DFT results

According to DFT-HSE06, ScPd$_2$Cu (space group I4/mmm) has a calculated band gap of 0.00 eV. According to DFT-PBEsol, the (1 1 0) facet of MgY$_5$Sc$_4$ (space group P4/mmm) (4.9-Å-thick slab) has a vacuum work function of 2.89 eV. According to r2SCAN+SOC, a neutral Rh vacancy (VRh) in Y$_2$RhPt$_5$ (space group Pbam) (relative to the pure elements, supercell of 32 atoms) (remark: doubtful: it includes the strain energy of another functional's geometry) has a formation energy E$_f$ of 0.84 eV. According to DFT-r2SCAN, the (1 0 0) facet of RhPt$_2$Zn (space group I4/mmm) (3.8-Å-thick slab) has an average nearest-neighbor distance ⟨d$_{NN}$⟩ of 2.632 Å, a film thickness measured between the outermost atomic centers of 2.190 Å and a minimum distance between any two atoms of 2.624 Å.